DFT results

r²SCAN+rVV10 with HSE06 band edges predicts that a NaCl-type InTe(100) contact to cubic KCl(100) (remark: this method failed a lab check: a barrier's change between two metals on one substrate) has an electron injection barrier of 2.95 eV and a hole injection barrier of 3.64 eV.
r²SCAN+rVV10 with HSE06 band edges gives a rhombohedral KLaO2(0001)/orthorhombic Sr2SnS4(010) stack a hole barrier from the film into the substrate of 0.718 eV and an electron barrier from the substrate into the film of 2.26 eV.
a dielectric-dependent hybrid with spin–orbit coupling predicts that the β-In0.25Al0.75GaO3–β-Ga0.5Al1.5O3 heterointerface, strained to β-Al1.25In0.25Ga0.5O3 (−201) has an electron barrier from the first layer into the second layer of 0.712 eV, a theoretical band gap E_g of the first layer of 5.60 eV and a theoretical band gap E_g of the second layer of 6.77 eV.
DFT-r2SCAN predicts that amorphous SiO2/HfO2 with a mixed-oxide dipole layer (75% Sc, 25% Nb) (remark: a learned potential made the glass) has a ΔV_th of -0.209 V, an extra thickness of 2.43 angstrom and a per-cation energy referenced to the corresponding crystalline oxide of 0.171 eV.
r²SCAN+rVV10 gives Y2SiO5(−111) with a V(110) overlayer an interlayer distance at the interface of 1.18 angstrom.
r²SCAN+rVV10 predicts that Fm-3m NaCl(110) on R-3c NdAlO3(10-14), fit 2 has a W_sep of 0.653 J/m2, a d_min (film–substrate) of 2.19 angstrom and an interface dipole (ID) of -1.15 eV.
r²SCAN+rVV10 predicts that a cubic SiC2N4(111)/cubic C(111) stack has a d_min (film–substrate) of 1.42 angstrom.
r²SCAN+rVV10 gives I4/mmm In(110) on P63mc PbI2(0001) (remark: this method failed a lab check: work of separation) a W_sep of 0.241 J/m2.